Computed values

formula, space group, method, result
orthorhombic La2Zn5Ge3, Ibam, DFT (r2SCAN), ⟨q_Bader⟩(La) 1.50 e; ⟨q_Bader⟩(Zn) -0.09 e; ⟨q_Bader⟩(Ge) -0.86 e
monoclinic Li4RuO5, C2/c, DFT (r2SCAN), ⟨q_Bader⟩(Li) 0.90 e; ⟨q_Bader⟩(Ru) 2.18 e; ⟨q_Bader⟩(O) -1.15 e
monoclinic K3GdBr6, C2, r²SCAN+rVV10, ⟨q_Bader⟩(K) 0.84 e; ⟨q_Bader⟩(Gd) 2.02 e; ⟨q_Bader⟩(Br) -0.76 e
tetragonal Fe4Pd4Pt, I4/mmm, DFT (r2SCAN), ⟨q_Bader⟩(Fe) 0.52 e; ⟨q_Bader⟩(Pd) -0.37 e; ⟨q_Bader⟩(Pt) -0.62 e
YScAgAu, P4mm, DFT (r2SCAN), ⟨q_Bader⟩(Y) 1.65 e; ⟨q_Bader⟩(Sc) 1.60 e; ⟨q_Bader⟩(Ag) -1.45 e; ⟨q_Bader⟩(Au) -1.80 e
tetragonal BaAu2GaSn, P4/nmm, DFT (r2SCAN), ⟨q_Bader⟩(Ba) 1.31 e; ⟨q_Bader⟩(Au) -0.98 e; ⟨q_Bader⟩(Ga) 0.34 e; ⟨q_Bader⟩(Sn) 0.30 e
marcasite-type OsP2, -, DFT (r2SCAN), ⟨q_Bader⟩(Os) 0.15 e; ⟨q_Bader⟩(P) -0.08 e
TlBe2NpCl8, R-3, r²SCAN+U, ⟨q_Bader⟩(Tl) 0.83 e; ⟨q_Bader⟩(Be) 1.72 e; ⟨q_Bader⟩(Np) 2.15 e; ⟨q_Bader⟩(Cl) -0.80 e
tetragonal Sr2Au3InAl4, P-4m2, DFT (r2SCAN), ⟨q_Bader⟩(Sr) 1.39 e; ⟨q_Bader⟩(Au) -2.46 e; ⟨q_Bader⟩(In) -0.63 e; ⟨q_Bader⟩(Al) 1.31 e
cubic U3Ir3Sb4, I-43d, DFT (r2SCAN), ⟨q_Bader⟩(U) 1.60 e; ⟨q_Bader⟩(Ir) -1.40 e; ⟨q_Bader⟩(Sb) -0.16 e
tetragonal RbPa2Br11, I4/mcm, r²SCAN+rVV10, ⟨q_Bader⟩(Rb) 0.88 e; ⟨q_Bader⟩(Pa) 2.43 e; ⟨q_Bader⟩(Br) -0.52 e
hexagonal Sc3Mo2Si3, P6_3/mcm, DFT (r2SCAN), ⟨q_Bader⟩(Sc) 1.39 e; ⟨q_Bader⟩(Mo) 0.13 e; ⟨q_Bader⟩(Si) -1.41 e